First-principles data

Crystal & Case & Functional & Remark & log k (base 10, k in s⁻¹) for the surface reaction from the adsorbed state at 250 °C \\
\hline
a-Si$_3$N$_4$ slab terminated by NH$_2$ (4.3 nm⁻²) and NH (4.3 nm⁻²) & reaction Mo(CO)6 → Mo(CO)5* + CO at a full inhibitor layer of butyltrihydroxysilane (bound by Si(nBu)(OH)3 + NH2* → SiC4H11O3* + NH3; 3.4 per nm²), less one molecule per cell,, 1.16 nm² supercell, gas pressure 10 Pa & transition-state theory on optB88-vdW//r2SCAN+rVV10 & not checked against measurements; from a constrained structure, not a true saddle; its edge-sharing tetrahedra may be unusually reactive; one patch of a glass that a learned potential made; the reference layer relaxed to a lower form; the slab has a lower form; with estimated vibrations & -3.4 \\
bare W(110) & reaction Mo(NtBu)2(NMe2)2 → Mo(NtBu)(NMe2)2* + NtBu* (Mo(NtBu)2(NMe2)2 = bis(tert-butylimido)bis(dimethylamido)molybdenum) at a full inhibitor layer of butanal (bound by butanal → C4H7O* + ½ H2; 4.0 per nm²), less one molecule per cell,, 1.48 nm² cell, gas at 10 Pa & transition-state theory on optB88-vdW//r2SCAN+rVV10 & not checked against measurements; an unconfirmed saddle; its electronic state is in doubt; with estimated vibrations & -13.3 \\